Simulation summary

[rev-vdW-DF2] GeInSbSe4, 2D sheet (remark: doubtful): electron affinity χ = 5.3 eV
[r2SCAN+rVV10] VOCl, 2D sheet, -2% biaxial strain in its plane: electron affinity χ = 5.6 eV
[DFT-HSE06] CdO, sheet, -2.4% biaxial strain in its plane: electron affinity χ = 3.5 eV
[DFT-r2SCAN] ZrSn3S8, 2D sheet, +1.5% uniaxial strain in its plane, at right angles to a shortest lattice vector: electron affinity χ = 5.9 eV
[DFT-PBEsol] Sb3GaSe2Te4, 2D sheet: electron affinity χ = 4.4 eV
[rSCAN] Pt3TeS2Se3, 2D sheet, +1% biaxial strain in its plane: electron affinity χ = 4.5 eV
[HSE03] Zr2SSe3, sheet: electron affinity χ = 5.4 eV
[DFT-r2SCAN] InGaS2, 2D sheet (remark: doubtful): electron affinity χ = 4.4 eV
[DFT-PBEsol] GeSe, 2D sheet, +1% biaxial strain in its plane: electron affinity χ = 3.5 eV
[revPBE] ZrNCl, 2D sheet: electron affinity χ = 4.5 eV
[HSE06@PBE] SnGeSSe, 2D sheet, +1% uniaxial strain along a shortest lattice vector (remark: doubtful: the k-points may have missed a band edge, or a crossing of bands): electron affinity χ = 3.4 eV
[DFT-PBEsol] MgPbO2, 2D sheet, +4% biaxial strain in its plane: electron affinity χ = 2.9 eV
[DFT (LDA)] HfZr2S6, 2D sheet, +0.75% uniaxial strain in its plane, at right angles to a shortest lattice vector: electron affinity χ = 5.5 eV
[DFT-PBEsol] Hf4Se3S5, 2D sheet: electron affinity χ = 5.2 eV
[DFT (LDA)] NiBr2, 2D sheet, on the lattice of NiCl2: electron affinity χ = 5.2 eV
[DFT-PBEsol] SnPtSe4, 2D sheet: electron affinity χ = 4.7 eV
[DFT-r2SCAN] HfS2, 2D sheet, on the lattice of PtS2: electron affinity χ = 5.2 eV
[DFT-PBEsol] MoTe2, 2D sheet, +4.8% uniaxial strain along a shortest lattice vector, other dimensions held: electron affinity χ = 4.0 eV
[DFT (LDA)] InS, 2D sheet, +0.8% uniaxial strain in its plane, at right angles to a shortest lattice vector: electron affinity χ = 4.7 eV
[DFT (LDA)] PbSe, 2D sheet, -2% biaxial strain in its plane: electron affinity χ = 3.4 eV
[DFT-PBE] In4Te2SeS, 2D sheet (remark: doubtful): electron affinity χ = 4.4 eV
[revPBE+D3(BJ)] GeC, sheet, +0.8% uniaxial strain along a shortest lattice vector: electron affinity χ = 2.6 eV
[DFT (LDA)] BiSb3S6, 2D sheet: electron affinity χ = 5.4 eV
[DFT-PBE] AlCl3, sheet, +2% biaxial strain in its plane: electron affinity χ = 2.8 eV
[DFT-PBEsol] WSSe, 2D sheet: electron affinity χ = 3.7 eV
[PBE+D2] Ge2PBr, sheet: electron affinity χ = 4.2 eV
[DFT-PBE] NbWReS6, 2D sheet: electron affinity χ = 4.4 eV
[HSE06@PBE] BiSbTe3, 2D sheet, -0.75% uniaxial strain in its plane, at right angles to a shortest lattice vector: electron affinity χ = 4.0 eV
[HSE06@PBE] Ba5SnO6, 2D sheet, on the lattice of Pb5SnO6 (remark: doubtful): electron affinity χ = 1.3 eV
[DFT-r2SCAN] Sc2SSe2, sheet: electron affinity χ = 5.1 eV
[revTPSS] Ge2SSe, 2D sheet, -1.2% biaxial strain in its plane: electron affinity χ = 3.4 eV
[DFT-HSE06] In2TeSe, 2D sheet, +2% biaxial strain in its plane: electron affinity χ = 3.7 eV